Calculated properties

Calculations on the oxidation of SiF3-H at the Si-H bond by aqueous H2O2 in the presence of NH3 (cluster + 3 explicit waters, 1 mol dm⁻³ etchant as a preassociated complex, competing non-lowest path, multistep oxidation) with ωB97M-V/C-PCM//B3LYP-D4 (remark: this method missed its lab check; rough, as a constrained structure stands in for a saddle; probably too high, as this functional overestimates saddles with a long O-O bond) yield a Gibbs free energy barrier at 25 °C (largest rise from the reactants or any preceding minimum) of 88.8 kJ/mol.

Calculations on F⁻-induced Si–O bond scission in the SiO2 model cluster Si(OH)F2-OSiH3 in water (4 extra explicit H2O, [etchant] = 1 M, associative alternative to the lowest pathway found) with DLPNO-CCSD(T)/CBS//B3LYP-D4 plus ωB97M-V/SMD solvation (remark: this method missed its lab check; the vibrations don't confirm a saddle) yield a Gibbs free energy barrier at 25 °C (largest rise from the reactants or any preceding minimum) of 74.6 kJ/mol.